Computed values

DFT-r2SCAN gives CsSnI2Br perovskite [P4/mmm] an energy of formation of -1.27 eV per atom.

PET-OMat-S (machine-learned potential) predicts that Ga1 N3 Sc2 [P-3m1] has an energy of formation of -1.30 eV per atom.